Crystal	Case	Functional	Ti-Cl distance (bond that the reaction breaks) [Å]	Ti-Cl Mayer bond order (bond that the reaction breaks)	Al-C distance (bond that the reaction breaks) [Å]	Al-C Mayer bond order (bond that the reaction breaks)	Ti-C distance (bond that the reaction forms) [Å]	Ti-C Mayer bond order (bond that the reaction forms)
the product complex of the gas-phase ligand exchange Ti(CH3)2Cl2 + Al(CH3)3 → Ti(CH3)3Cl + Al(CH3)2Cl	singlet	ωB97X-D3(BJ)	2.53	0.51	4.34	0.00	2.03	1.18